Task: estimate the MS0 result for cubic BaMg4Sr (F-43m).
Answer: formation energy -0.09 eV atom⁻¹

Q: What does PET-MAD-S 1.6+D3(BJ) (machine-learned potential) give for Mg2NH (R-3m)?
A: The formation energy is -0.67 eV atom⁻¹.

Q: What does r²SCAN give for rhombohedral BeMg3S4 (R-3m)?
A: The formation energy is -1.38 eV atom⁻¹.

Q: What does GGA-PBEsol give for TaSe2F (Imma)?
A: The formation energy is -1.04 eV atom⁻¹.

Q: What does r2SCAN+SOC give for Zr2ZnGa3 (R-3m)?
A: The formation energy is -0.56 eV atom⁻¹.

Q: What does r²SCAN give for rhombohedral AlGa6N7 (R3m)?
A: The formation energy is -0.78 eV atom⁻¹.

Q: What does HSE give for trigonal CaLi2Sb2Sr (P-3m1)?
A: The formation energy is -1.06 eV atom⁻¹.

Task: estimate the HSE result for monoclinic MnRuTe4 (P2/m) (remark: doubtful: it includes the strain energy of another functional's geometry).
Answer: formation energy -0.26 eV atom⁻¹

Task: estimate the HSE result for tetragonal Ca2NNiPt (P4/mmm).
Answer: formation energy -0.65 eV atom⁻¹

Task: estimate the SevenNet-l3i5 (machine-learned potential) result for trigonal CdCl6InRb (P312).
Answer: formation energy -1.37 eV atom⁻¹

Experiment gives MoS3 (phase not stated) a formation enthalpy of -257.3 kJ/mol (298 K).
Q: What does LDA give for tetragonal MoS3 (P4/ncc) (remark: doubtful: it includes the strain energy of another functional's geometry)?
A: The formation energy is -0.47 eV atom⁻¹.

Q: What does HSE give for hexagonal C2GaInV4 (P-6m2)?
A: The formation energy is -0.55 eV atom⁻¹.

Q: What does LDA give for Mg2Al (P63/mmc)?
A: The formation energy is 0.07 eV atom⁻¹.

Task: estimate the rMS-RPBEl result for monoclinic Cl6Pb2V (C2/m) (remark: doubtful: it includes the strain energy of another functional's geometry).
Answer: formation energy -1.05 eV atom⁻¹

Q: What does r2SCAN+rVV10 give for rhombohedral Cl6HfMn (R-3)?
A: The formation energy is -1.98 eV atom⁻¹.

Task: estimate the r²SCAN result for tetragonal AgAlGaNi (P4mm).
Answer: formation energy -0.23 eV atom⁻¹

Task: estimate the MACE-MPA-0 (machine-learned potential) result for orthorhombic MnMo2Ta (Immm).
Answer: formation energy -0.01 eV atom⁻¹

Task: estimate the HSE result for Y2O2ClBr (P4mm) (remark: doubtful: it relaxed to a cell whose proportions differ from the given one's by over 8%).
Answer: formation energy -3.23 eV atom⁻¹

Task: estimate the r²SCAN result for Ba4Tl3InP4 (Cm).
Answer: formation energy -0.83 eV atom⁻¹

Q: What does PET-OMat-S (machine-learned potential) give for cubic B3N6NaSr4 (Im-3m)?
A: The formation energy is -1.12 eV atom⁻¹.

Q: What does rVV10 give for monoclinic Ge2S3Se (Pm)?
A: The formation energy is -0.23 eV atom⁻¹.

Task: estimate the HSE result for NaMg2InSeS3 (Cm).
Answer: formation energy -1.24 eV atom⁻¹

Task: estimate the r²SCAN result for MgPdInSn (P3m1).
Answer: formation energy -0.37 eV atom⁻¹

Task: estimate the r²SCAN result for trigonal HfS6V2 (P-31m) (remark: doubtful: it includes the strain energy of another functional's geometry).
Answer: formation energy -1.24 eV atom⁻¹